Ni5 Se2 Sn1 [I4/mmm, No. 139]
functional: Meep, on r2SCAN
wire-grid polarisation extinction ratio for 193 nm light: 20.8 dB
wire-grid polarizer transmittance at 193 nm: 27 %

Sc2OI3 [C2/m]
functional: Meep, on r2SCAN+rVV10 with the gap of HSE06
wire-grid polarisation extinction ratio for 193 nm light: 35.8 dB
wire-grid polarizer transmittance at 193 nm: 27 %

Bi7 Cs3 Se12 [Cm, No. 8]
functional: Meep, on r2SCAN+rVV10 with the gap of HSE06
wire-grid polarisation extinction ratio for 193 nm light: 4.4 dB
wire-grid polarizer transmittance at 193 nm: 17 %

Fe9Ga7O24 [P1]
functional: Meep, on r2SCAN+U with the gap of HSE06
wire-grid polarisation extinction ratio for 193 nm light: 28.8 dB
wire-grid polarizer transmittance at 193 nm: 31 %

Ruddlesden–Popper Ca₃Mn₂O₇ [Cmc2₁, No. 36]
functional: Meep, on r2SCAN+U with the gap of HSE06
wire-grid polarisation extinction ratio for 193 nm light: 31.9 dB
wire-grid polarizer transmittance at 193 nm: 29 %

Ruddlesden-Popper Ba₂ZrO₄ [I4/mmm, No. 139]
functional: Meep, on r2SCAN with the gap of HSE06
wire-grid polarisation extinction ratio for 193 nm light: 23.0 dB
wire-grid polarizer transmittance at 193 nm: 21 %

TlCrO3 [Pnma]
functional: Meep, on r2SCAN+U with the gap of HSE06
wire-grid polarisation extinction ratio for 193 nm light: 43.7 dB
wire-grid polarizer transmittance at 193 nm: 27 %

Mn1 Mo1 Ta4 [P4/mmm, No. 123]
functional: Meep, on r2SCAN
wire-grid polarisation extinction ratio for 193 nm light: 21.2 dB
wire-grid polarizer transmittance at 193 nm: 40 %

Ga11 La6 O28 Ta1 [C2, No. 5]
functional: Meep, on r2SCAN with the gap of HSE06
wire-grid polarisation extinction ratio for 193 nm light: 10.2 dB
wire-grid polarizer transmittance at 193 nm: 50 %

Sc2GeO5 [C2/c], gap: G0W0, wavelength: 193, period: 100, width: 30, height: 150
functional: Meep, on r2SCAN+rVV10 with the gap of G0W0 from r2SCAN
wire-grid polarisation extinction ratio for 193 nm light: 0.0 dB
wire-grid polarizer transmittance at 193 nm: 96 %

Se8 Ti5 [C2/m, No. 12]
functional: Meep, on r2SCAN+rVV10
wire-grid polarisation extinction ratio for 193 nm light: 17.8 dB
wire-grid polarizer transmittance at 193 nm: 27 %

BiTe [P-3m1]
functional: Meep, on r2SCAN+rVV10
wire-grid polarisation extinction ratio for 193 nm light: 10.2 dB
wire-grid polarizer transmittance at 193 nm: 24 %

O5 Ti2 V1 [C2/c, No. 15]
functional: Meep, on r2SCAN+U with the gap of HSE06
wire-grid polarisation extinction ratio for 193 nm light: 54.0 dB
wire-grid polarizer transmittance at 193 nm: 28 %

Rh1 Sc4 Te1 [Pnma, No. 62]
functional: Meep, on r2SCAN+rVV10
wire-grid polarisation extinction ratio for 193 nm light: 17.3 dB
wire-grid polarizer transmittance at 193 nm: 29 %

Ga16 Rh7 Ti6 [Fm-3m, No. 225]
functional: Meep, on r2SCAN
wire-grid polarisation extinction ratio for 193 nm light: 23.6 dB
wire-grid polarizer transmittance at 193 nm: 31 %

orthorhombic yttrium tungstate [Pbcn, No. 60]
functional: Meep, on r2SCAN with the gap of HSE06
wire-grid polarisation extinction ratio for 193 nm light: 5.5 dB
wire-grid polarizer transmittance at 193 nm: 65 %

calcium scandium germanate [Ia-3d, No. 230]
functional: Meep, on r2SCAN with the gap of HSE06
wire-grid polarisation extinction ratio for 193 nm light: 2.8 dB
wire-grid polarizer transmittance at 193 nm: 82 %

Cu3 O12 Ti4 [Immm, No. 71]
functional: Meep, on r2SCAN+U with the gap of HSE06
wire-grid polarisation extinction ratio for 193 nm light: 14.0 dB
wire-grid polarizer transmittance at 193 nm: 27 %

Cr1 Hf1 Si1 [Pnma, No. 62], gap: HSE06, wavelength: 193, period: 100, width: 30, height: 150
functional: Meep, on r2SCAN
wire-grid polarisation extinction ratio for 193 nm light: 26.2 dB
wire-grid polarizer transmittance at 193 nm: 28 %

Ba1 Li1 Sb1 [P6₃/mmc, No. 194]
functional: Meep, on r2SCAN+rVV10 with the gap of HSE06
wire-grid polarisation extinction ratio for 193 nm light: 12.3 dB
wire-grid polarizer transmittance at 193 nm: 26 %

Sc5O5N [C2/m]
functional: Meep, on r2SCAN
wire-grid polarisation extinction ratio for 193 nm light: 24.6 dB
wire-grid polarizer transmittance at 193 nm: 27 %

wurtzite-derived zinc silicon nitride
functional: Meep, on r2SCAN with the gap of HSE06
wire-grid polarisation extinction ratio for 193 nm light: 7.1 dB
wire-grid polarizer transmittance at 193 nm: 49 %

Ca2 Cu2 Ga1 [Immm, No. 71]
functional: Meep, on r2SCAN
wire-grid polarisation extinction ratio for 193 nm light: 7.1 dB
wire-grid polarizer transmittance at 193 nm: 20 %

Ba1 Ge1 Mg1 [P4/nmm, No. 129]
functional: Meep, on r2SCAN+rVV10
wire-grid polarisation extinction ratio for 193 nm light: 7.7 dB
wire-grid polarizer transmittance at 193 nm: 25 %

Ba2 C6 Ca1 N6 O6 [R-3, No. 148], gap: own, wavelength: 193, period: 100, width: 30, height: 150
functional: Meep, on r2SCAN
wire-grid polarisation extinction ratio for 193 nm light: 16.1 dB
wire-grid polarizer transmittance at 193 nm: 29 %

LiCrSi₂O₆ pyroxene [C2/c, No. 15]
functional: Meep, on r2SCAN+U with the gap of HSE06
wire-grid polarisation extinction ratio for 193 nm light: 4.8 dB
wire-grid polarizer transmittance at 193 nm: 73 %

MnFeCo2 [Fm-3m]
functional: Meep, on r2SCAN
wire-grid polarisation extinction ratio for 193 nm light: 9.6 dB
wire-grid polarizer transmittance at 193 nm: 25 %

Cu2 Ni3 Se8 [C2/m, No. 12], gap: HSE06, wavelength: 193, period: 100, width: 30, height: 150
functional: Meep, on PBEsol
wire-grid polarisation extinction ratio for 193 nm light: 24.9 dB
wire-grid polarizer transmittance at 193 nm: 28 %

Mg3 Ni1 O4 [Pm-3m, No. 221]
functional: Meep, on r2SCAN with the gap of HSE06
wire-grid polarisation extinction ratio for 193 nm light: 18.8 dB
wire-grid polarizer transmittance at 193 nm: 27 %

As3 In4 Te1 [I-42m, No. 121]
functional: Meep, on r2SCAN
wire-grid polarisation extinction ratio for 193 nm light: 14.5 dB
wire-grid polarizer transmittance at 193 nm: 29 %

Cu2 In2 La1 [C2/m, No. 12]
functional: Meep, on r2SCAN+rVV10
wire-grid polarisation extinction ratio for 193 nm light: 11.2 dB
wire-grid polarizer transmittance at 193 nm: 26 %

Cu2 La3 Sn7 [Cmmm, No. 65]
functional: Meep, on r2SCAN
wire-grid polarisation extinction ratio for 193 nm light: 12.1 dB
wire-grid polarizer transmittance at 193 nm: 29 %